* cobalt at the coincidence-lattice interface between the (111) face of Cu and the (110) face of Mo, one solute atom per 1.11 nm², with Mo strained 0.3% and -1.7% to fit a 10:8 surface-cell match at 5.3° rotation: r2SCAN (remark: not checked against measurements; an idealized interface, with no sites tried inside the Mo; the conductor would break within itself first) solute segregation energy from a bulk Cu substitutional site to the Mo fracture surface (negative = favourable) 0.16 eV
* one Rh atom filling a single Zr vacancy 4.6 Å beneath the Si-terminated (021) facet of ZrSi2, c shortest, b longest axis (c < a < b): RPBE on rescaled rev-vdW-DF2 geometries (remark: the same calculation in rev-vdW-DF2 missed its lab check on pure metals) energy to replace one zirconium atom with rhodium using the elemental solids as reservoirs 2.26 eV
* Ta atom dissolved interstitially in amorphous Ti35Al15N50, largest interstitial voids as initial sites, relaxed, arithmetic mean over sites: r2SCAN (remark: a learned potential made the glass) atoms-in-molecules (AIM) charge on Ta at the saddle of the easiest diffusion jump 1.96 e, Bader volume of Ta at the saddle point of the lowest-barrier hop 13.2 Å^3, μ(Ta) at the saddle point, lowest-barrier hop 0 Bohr magnetons, NN distance of Ta (saddle point, lowest-barrier hop) 2.00 angstrom
* amorphous Ir45Ta30N25, melt-quenched: r²SCAN on PBEsol geometries (remark: a learned potential made the glass) density of states at the Fermi level 0.45 states/(eV atom)
* hexagonal La2O3 [P-3m1], Ge on La's site, net spin 1 μB at charge 0 and 0 μB at charge -1, in a metastable form at charge -1: r2SCAN (remark: one charge is never the lowest (negative U); this method missed its lab check) charge-state transition level (-/0) referenced to the VBM 2.20 eV, charge-state transition level (-/0) under the CBM 2.02 eV
* the aqueous cleavage of the Hf-N bond of HfF3-NHHf(OH)3 (a cluster model of the oxidised surface of a nitride of Hf) by F⁻, 3 further explicit waters, etchant at 1 mol/L, a path on which the metal first binds the new group: B3LYP-D4/C-PCM (remark: this method missed its lab check; the metal has fewer neighbors than in many solids, so may react far more easily than its film; the metal may hold too few waters; ωB97M-V's barriers on metals are below measured ones; forms with a further bridge, which can be much lower, were left out) Gibbs free energy rise ΔG (25 °C, between the two barrier-defining points of ωB97M-V) 86.2 kJ mol⁻¹
* zinc-blende ZnSe [F-43m], interstitial K, in the growth that favours it most, with chemical potentials relative to the elements of -1.4 eV for K: r²SCAN with HSE06 band edges + a hydrogenic model with r²SCAN's band mass (remark: a lower state may be missing; not checked against measurements) formation energy (charge 0, Fermi level at VBM) 3.83 eV
* oxygen vacancy near the interface between Al2O3 and Ga-terminated GaAs(001), 5.9 Å into the amorphous Al2O3 from interface 2, the lower cation-terminated (001) face of GaAs against Al2O3, at a site bonded to 3 Al: HSE06 (remark: one site in one model; a metastable level; this method missed its lab check; includes rebonding) mass-weighted distortion ΔQ (+1/0) 10.5 amu^½ Å
* zirconium oxide [P4_2/nmc, no. 137], tetragonal structure, uniaxial tension along [100], other stresses relaxed: PBEsol (remark: past the first instability in r2SCAN) true tensile stress at 17.5% strain 22.2 GPa, true tensile stress at 20% strain 22.4 GPa, true tensile stress at 22.5% strain 23.8 GPa, true tensile stress at 25% strain 25.1 GPa, true tensile stress at 27.5% strain 26.1 GPa, true tensile stress at 30% strain 26.8 GPa
* reaction Al(EtCp)* → Al* + (EtCp)* on Al-terminated NiAl(100): r²SCAN+rVV10//rev-vdW-DF2 (remark: the same calculation in rev-vdW-DF2 missed its lab check; the barrier may be far too high, as the path may not begin at the reactant's lowest pose) saddle-point energy with respect to the gaseous reactant -2.39 eV
* O dangling bond (backed by two Hf) with F in place of the O near the interface of amorphous HfO2 on monolayer MoS2, z = 1.2 Å into amorphous HfO2, with z = 0 at interface 2: HSE06+D3(BJ) (remark: one site in one model) net spin magnetic moment in charge state 0 0.00 Bohr magnetons, d(F–Hf), shortest bond of the F atom, q = 0 2.154 angstrom, partial charge of the fluorine atom from intrinsic atomic orbitals, charge state 0 -0.54 e
* N on C's site with added H near the interface of nitrided SiO2 on the polar faces of 4H-SiC, 6.4 Å into 4H-SiC from interface 1, Si face (0001) of 4H-SiC against nitrided SiO2: HSE06 (remark: one site in one model; not checked against measurements) energy gained by moving H from an interstitial site 4.9 Å into 4H-SiC to the bound site, E_F at the gap centre of 4H-SiC 0.39 eV, binding energy (positive if bound) relative to interstitial H 4.9 Å into the 4H-SiC, Fermi level at the CBM of 4H-SiC 0.82 eV
* product complex of the gas-phase ligand exchange Cu(iPr-amd) + TiCl4 → CuCl + Ti(iPr-amd)Cl3, singlet; iPr-amd: N,N'-diisopropylacetamidinate: ωB97X-D3(BJ) Ti–N separation for the bond created by the reaction 1.97 angstrom, bond order (Mayer) of the Ti–N bond formed on going from reactants to products 1.52
* defect complex of an oxygen vacancy and an added sulfur atom near the a-SiO2/a-InGaZnO4 heterointerface, z = 0.8 Å into amorphous InGaZnO4, with z = 0 at interface 1: HISS (remark: one site in one model; a lower structure may be missing; includes a wider rearrangement of the stack; not checked against measurements) binding energy with respect to atomic S (positive = exothermic binding), q = +2 → +2 2.01 eV
* bare Pd(111) surface, surface Pd atom (bonded to 9 Pd, and to C of the adsorbate; 0.2 Å above the adsorbate-free surface's top heavy atom; one of 2 alike) beside reacted GaEt3 (split into C2H5Ga (on Pd) and 2 × C2H5 (on Pd)), 0.95 nm⁻² coverage: r²SCAN on r²SCAN+rVV10 geometries (remark: other products may be lower) Pd Bader charge (ground state) 0.07 e, final-state partial charge on Pd from Bader analysis, including the charge of the core hole 0.21 e
* beta-Ga2O3 [C2/m], N on O's site next to Zn on Ga's site, charge +2, spin 1, on the Ga site with 4 O at a mean 1.84 Å and the O site with 3 Ga at a mean 1.91 Å, about C1 symmetry, nucleus: O with 3 Ga at 1.85 to 1.94 Å, 2.68 Å from the atom with the most spin: HSE06 (remark: the ground state is unsure) ¹⁷O isotropic hyperfine coupling constant -4.18 MHz, anisotropic part b of the ¹⁷O hyperfine interaction (A∥ = a_iso + 2b) -2.57 MHz, ¹⁷O C_Q 5.54 MHz, EFG asymmetry parameter η 0.43, net unpaired spin inside the atomic Voronoi polyhedron 0.029 electrons, local s-channel spin population (PAW-sphere projection) 0.001 electrons
* single Co adatom on Mo(110) with 0.25 ML Ge substituted into the top layer: RPBE (remark: the same calculation in r2SCAN+rVV10 missed its lab check on metal adatoms; the added element's arrangement is assumed) atomic adsorption energy with respect to the isolated atom (negative means binding) -3.451 eV
* bare Al(111) surface, C atom (bonded to H, 2 C and Co; one of 2 alike) of intact adsorbed CoCp(CO)2, 0.91 nm⁻² coverage: r²SCAN ΔSCF on r²SCAN+rVV10 geometries (remark: its lab check passed, but had no case like this; partly dissociated, with a bond stretched by over 18%) BE(C 1s) relative to the Fermi edge with single-line experimental calibration 284.25 eV
* dissociation of adsorbed CH2 into adsorbed CH and H on the Co/Si-terminated CoSi2(110) surface: r²SCAN+rVV10//rev-vdW-DF2 (remark: not checked against measurements) reaction energy with each species adsorbed separately 0.22 eV
* CH2NH2* → CH2NH* + H* on η2-CuAl(001) (Al/Cu-terminated, axis convention b < c < a): r²SCAN+rVV10//rev-vdW-DF2 (remark: not checked against measurements) reaction energy with each species adsorbed separately 0.40 eV
* fourth transition state in the aqueous cleavage of the Si-O bond of SiF3-OGa(OH)2(H2O) (a cluster model of a silicate of Ga) by acid hydrolysis with H3O⁺, 3 further explicit waters, etchant at 1 mol/L, associative path; at this point: Si-O breaks and H transfer: ωB97M-V/SMD//B3LYP-D4 Wiberg bond index (WBI) for the Si-O bond to the departing group 0.10, charge of the central Si in Knizia's intrinsic atomic orbital scheme 2.08 e, IAO-derived partial atomic charge on the O being displaced -0.90 e
* a single Mg adatom on bare TiC(100): r²SCAN+rVV10 (remark: this method missed its lab check on barriers) adatom migration barrier for hopping in the most favorable direction 0.261 eV
* tetragonal (P42/nmc) ZrO2 with Y on 6.25% of the cation sites and H on 3.12% of the anion sites, stress-free, one quasi-random Zr30Y2O62H2 cell: HSE06 (remark: not checked against measurements) calculated E_g (counting any defect levels) 5.38 eV
* Sc,P-codoped polar orthorhombic Hf0.5Zr0.5O2 (Pca2₁) with 6.25% Sc and 6.25% P on the cation sites, zero stress, single Hf14Zr14Sc2P2O64 SQS, single domain, axis 1 ∥ long axis, axis 3 ∥ P (fluorite reference): LDA (remark: not checked against measurements; linear only in small strains) piezoelectric constant e31 -0.48 C/m², piezoelectric constant e32 -1.35 C/m², piezoelectric constant e15 0.19 C/m², piezoelectric constant e24 0.81 C/m²